We ran PBE+U on BaCa3Mn4F16 (Cm) and found that its cell parameter a is 19.34 Å, its lattice parameter b is 4.099 Å, its cell length c is 11.18 Å and its lattice angle β of the conventional cell is 124.9 °.
We ran PBE on cubic Laves phase TiCo2 and found that its D(E) averaged from about 0.2 eV below to about 0.2 eV above E_F is 1.316 states/eV per atom and its largest atomic spin magnetic moment is 0.874 μ_B.
We ran PBE+U on Mn2GeMoO7 (Cm) (-2% biaxial strain in the (001) plane) and found that its total magnetic moment per atom is 0.91 μB per atom.
Experimentally, Mg0.5Zn0.5O (alloy) has a band gap of 4.5 eV (film, metastable solid solution). When tetragonal MgZnO2 (#115) is calculated with HSE06, the calculated VBM–CBM gap is 3.41 eV.
When tetragonal PbSn (#119) is calculated with LDA (remark: doubtful: it includes the strain energy of another functional's geometry), the formation energy is 0.10 eV atom⁻¹.
When a sheet of ZrSeTe is calculated with PBEsol, the average nearest-neighbor distance is 2.752 Å, the vertical height h between the lowest and highest atoms is 3.526 Å, the cell parameter a is 3.747 Å and the average Zr-site bond length (6 nearest neighbors) is 2.795 Å.
When ZB InAs (+1.5% [111] uniaxial strain, lateral dimensions fixed) is calculated with PET-OMat-S+D3(BJ) (machine-learned potential), the frequency of the lowest Γ-point optical mode (negative values denote imaginary frequencies) is 203.2 1/cm.
When orthorhombic B4NP2As (#38) (under 12 GPa pressure) is calculated with PET-OMat-S (machine-learned potential), the average volume per atom is 10.2 Å^3/atom.
When zinc-blende SnGe is calculated with LDA, the total DOS at the Fermi energy is 0.076 states/eV per atom.
When tetragonal HfNi2Si2 (#139) (+2.4% isotropic strain within the (001) plane) is calculated with PBE, the strain perpendicular to the (001) plane is -2.491 %.
When tetragonal Co3Ni3Cd2N2 (#115) is calculated with r²SCAN (remark: doubtful: it includes the strain energy of another functional's geometry), the total energy with respect to the Pmmm-ordered phase is -0.570 meV atom⁻¹.
When SnO2 (P42/mnm) is measured, the band gap is 3.5 eV (approximate). When fluorite-type SnO2 (Fm-3m) is calculated with PBEsol (remark: doubtful: the gap is so narrow that the bands may be crossed or inverted), the calculated minimum direct band gap is 1.463 eV.